Simulation summary

| compound | space group | case | method | remark | result |
|---|---|---|---|---|---|
| Cs2OsO2Cl4 | I4/mmm | - | MGGAC | - | computed widest gap near the Fermi level 2.631 eV; computed gap between filled and empty levels 2.631 eV |
| CrPt2 | Fmmm, no. 69 | neutral B_i defect, 36-atom cell, Cr-rich | MACE-MPA-0 (machine-learned potential) | - | formation energy 0.6 eV |
| ordered Sn0.4Si0.1Ge0.5 | Cm, no. 8 | - | HSE | - | density of states within about 0.4 eV of the Fermi level 0.032 states/eV per atom |
| NiAs-type MgTe | P6_3/mmc, no. 194 | Ta_Mg defect, 1 in 36 | N12 | doubtful: the moment doesn't fit the electron count, so bands are partly filled on this k-mesh | net spin moment of the cell 2.499 μB; largest spin moment on one atom 1.265 μB |
| Pd3Ag2Sn | P2/m, no. 10 | Zn_Pd defect (next to 6 Ag, 4 Pd and 2 Sn), 1 in 12 | PET-OMAD-S (machine-learned potential) | - | substitution energy 0.3 eV |
| InPbClI2 | Cmcm, no. 63 | sheet, 1 layer | LDA | - | computed band gap 1.9 eV |
| Zn2CdTe3 | Cmc2_1, no. 36 | In_Zn defect, 25% In | r²SCAN | - | lattice constant a 13.54 Å; lattice constant b 7.818 Å; lattice constant c 7.405 Å; mean distance from the doped site to its 4 nearest neighbours 2.982 Å; change in volume per atom 6.575 % |
| ZrTiZnSi | F222, no. 22 | - | GGA-PBEsol | - | lattice constant c 7.736 Å; density 6.058 g/cm³; mean distance to the nearest neighbour 2.804 Å; mean distance from Si to its 12 nearest neighbours 2.826 Å |
| VWTaC3 | P3m1 | (11-20) surface, 7.6 Å film | rev-vdW-DF2 | - | density of states within about 0.2 eV of the Fermi level 0.461 states/eV per atom |
| ZnAlNO | Pca2_1, no. 29 | C_N defect, 1 in 8 | GGA-PBEsol | - | net spin moment of the cell 1 μB; largest spin moment on one atom 0.392 μB |
| BaYCuNiO5 | P4mm, no. 99 | - | PBEsol+DMFT | - | largest lasting moment of a d shell in the paramagnet 1.010 μB; largest instantaneous moment of a d shell 1.524 μB |
| InAuCuBi | P3m1 | (11-20) surface, 8.7 Å film | GGA-PBEsol | - | surface energy 0.8 J/m2 |